Within r2SCAN meta-GGA, Ta2BeSi [P21/m] is found to have a net magnetic moment μ of 0.00 μ_B/atom.

Within r2SCAN meta-GGA, niobium aluminum carbide (Nb4Al3C6) [P63/mmc, no. 194] is found to have a net magnetic moment μ of 0.00 μ_B/atom.

Within r2SCAN+rVV10, UGeTe4 [Cmc21, no. 36] is found to have a net magnetic moment μ of 0.00 μ_B/atom.

Within r2SCAN+rVV10, indium tantalum niobium selenide (In2Ta2NbSe6) [R32, no. 155] is found to have a net magnetic moment μ of 0.00 μ_B/atom.

the Lu-Hg-Tl compound Lu3Hg5Tl [P63/mcm, no. 193] was studied in r2SCAN meta-GGA, where its net magnetic moment μ equals 0.00 μ_B/atom.

Within r2SCAN meta-GGA, radium scandium oxide (Ra3Sc2O6) [I4/mmm, no. 139] is found to have a net magnetic moment μ of 0.00 μ_B/atom.

copper gallium oxide (CuGa5O8) [F-43m, no. 216] was studied in r2SCANh, where its net magnetic moment μ equals 0.00 μ_B/atom.

Within r2SCAN+rVV10, the Ca-Cu-Zn compound Ca2Cu3Zn2 [Cmcm, no. 63] is found to have a net magnetic moment μ of 0.00 μ_B/atom.

Within r2SCAN meta-GGA, yttrium silicide (YSi3) [I4/mmm, no. 139] is found to have a net magnetic moment μ of 0.00 μ_B/atom.

the Ho-Pd-Sn compound HoPdSn [Pnma, no. 62] was studied in r2SCAN meta-GGA (remark: 4f moments left out), where its net magnetic moment μ equals 0.00 μ_B/atom.

the Ca-Pd-Al compound Ca2Pd4Al3 [Cmce, no. 64] was studied in r2SCAN+rVV10, where its net magnetic moment μ equals 0.00 μ_B/atom.

Within r2SCAN+rVV10, sodium gadolinium bromide (Na3GdBr6) [P21/c, no. 14] (remark: the magnetic order is undecided) is found to have a net magnetic moment μ of 0.70 μ_B/atom.

Within rev-vdW-DF2, orthorhombic PdS2 [Pbca] is found to have a net magnetic moment μ of 0.00 μ_B/atom.

Ga3SiCN3 [Pm, no. 6] was studied in r2SCAN+rVV10, where its net magnetic moment μ equals 0.00 μ_B/atom.

Within r2SCAN+rVV10, gamma-MgH2 is found to have a net magnetic moment μ of 0.00 μ_B/atom.

strontium tantalum nitride (Sr2TaN3) [C2/c, no. 15] was studied in r2SCAN meta-GGA, where its net magnetic moment μ equals 0.00 μ_B/atom.